Computed values

formula & space group & method & remark & result \\
\hline
cubic PaCu₆O₈Cl & Fm-3m, no. 225 & r2SCAN & - & magnetic moment 0.00 μB per atom \\
Cr2GeN & R-3m & r2SCAN & metallic, and in good metals electrons carry most of the heat & bulk over shear modulus 1.83; longitudinal sound speed 5.96 km/s; transverse sound speed 3.35 km/s; mean sound speed 3.73 km/s; Debye temperature 486 K; minimum lattice thermal conductivity 1.3 W/(m K) \\
orthorhombic RbSr₂PuO₅ (rubidium strontium plutonium oxide) & Immm, no. 71 & r2SCAN & - & formation energy -2.88 eV per atom \\
CeTiGe & P4/nmm & r2SCAN & - & site moments (Ce) 1.10 μB; site moments (Ti) 0.76 μB; site moments (Ge) -0.06 μB \\
cubic HgCs₂GeCl₆ & Fm-3m, no. 225 & r2SCAN+rVV10 & - & electrons per atom (filled shells, Ge 4p) 1.6; electrons per atom (filled shells, Cl 3p) 5.6; band centre from the valence band top (filled shells, Cl 3p) -2.91 eV \\
monoclinic SnBa₂Te₂Se₂ & P2₁/m, no. 11 & HSE06 & - & computed least direct gap 1.59 eV; computed band gap with spin-orbit coupling 1.31 eV; computed least direct gap with spin-orbit coupling 1.47 eV \\
ZnPdF4 & C2/c & r2SCAN & - & mean spins with what they induce (Pd) 2 μB \\
monoclinic Li₂CrVSe₄ (lithium chromium vanadium selenide) & P2/m, no. 10 & HSE06 & - & computed least direct gap 0.92 eV \\
simple cubic elemental antimony & - & r2SCAN+rVV10 & - & interband ε2 (3 eV) 1.8; interband ε2 (5 eV) 0.48 \\
SrCu2GaSe4 & I-42m & r2SCAN & - & formation energy -0.86 eV per atom \\
monoclinic Y₆CO₃N₂ & C2/m, no. 12 & r2SCAN & - & permittivity at 633 nm (ε1) -0.15; permittivity at 633 nm (ε2) 0.72 \\
orthorhombic Fr₂Cu₂HfSe₄ (francium copper hafnium selenide) & C222, no. 21 & r2SCAN+rVV10 & - & hole mass (along b) 2.4 m_e; hole mass (along a) 3.2 m_e; hole mass (along c) 5.7 m_e \\